First-principles data

diamond (carbon), substitutional Ge dopant complexed with a substitutional Mg dopant, charge -1, spin 1/2, about Cs symmetry, nucleus: C with 4 C at 1.52 to 1.55 Å, 4.27 Å from the atom with the most spin
functional: DD-PBE0 on HSE06 geometries
¹³C Fermi contact term a: 20.4 MHz
b(¹³C) (where A∥ = a + 2b): 1.19 MHz
∫(ρ↑ − ρ↓) dV over the atom's Voronoi cell: 0.013 electrons

4H-carborundum, Si-site vanadium complexed with a F interstitial, 4H polytype, charge -1, spin 1/2, on the hexagonal site of Si, about Cs symmetry, nucleus: C with 3 Si at 1.85 to 1.87 Å and 1 V at 1.99 Å, 1.99 Å from the atom with the most spin
functional: PBEsol on HSE06 geometries
remark: a mean over unlike nuclei or directions
¹³C Fermi contact term a: -13.4 MHz
b(¹³C) (where A∥ = a + 2b): -1.39 MHz
∫(ρ↑ − ρ↓) dV over the atom's Voronoi cell: 0.009 electrons

monoclinic ZrO2 (space group P21/c), C on O's site next to C on O's site, charge +1, spin 1/2, on the O site with 3 Zr at a mean 2.09 Å and the O site with 3 Zr at a mean 2.09 Å, about C1 symmetry, nucleus: C with 1 C at 1.29 Å and 3 Zr at 2.24 to 2.69 Å, part of the defect, 1.29 Å from the atom with the most spin
functional: PBEsol on HSE06 geometries
¹³C Fermi contact term a: 10.3 MHz
b(¹³C) (where A∥ = a + 2b): 18.9 MHz
∫(ρ↑ − ρ↓) dV over the atom's Voronoi cell: 0.217 electrons

HfZrO4 (space group Pc), C on O's site next to C on O's site, polar orthorhombic phase, Hf and Zr in alternate (001) planes, charge +1, spin 1/2, on the O site with 2 Hf and 2 Zr at a mean 2.19 Å and the O site with 2 Hf and 2 Zr at a mean 2.19 Å, about C1 symmetry, nucleus: C with 1 C at 1.30 Å, 2 Zr at 2.27 to 2.32 Å and 2 Hf at 2.52 to 2.89 Å, part of the defect, 1.3 Å from the atom with the most spin
functional: HSE06
remark: this charge is never the stable one
¹³C Fermi contact term a: -10.1 MHz
b(¹³C) (where A∥ = a + 2b): 21.2 MHz
∫(ρ↑ − ρ↓) dV over the atom's Voronoi cell: 0.233 electrons
s contribution to the site's PAW-sphere spin magnetisation: 0.002 electrons
p-orbital spin population in the atom's PAW sphere: 0.096 electrons

bixbyite diindium trioxide, O-site C complexed with In-site Ti, charge +2, spin 1/2, on the In site with 6 O at a mean 2.19 Å, about C1 symmetry, nucleus: C with 1 O at 1.37 Å, 1 Ti at 1.99 Å and 2 In at 2.40 to 2.46 Å, part of the defect and with the most spin
functional: PBEsol on HSE06 geometries
¹³C Fermi contact term a: 35.5 MHz
b(¹³C) (where A∥ = a + 2b): 41.1 MHz
∫(ρ↑ − ρ↓) dV over the atom's Voronoi cell: 0.493 electrons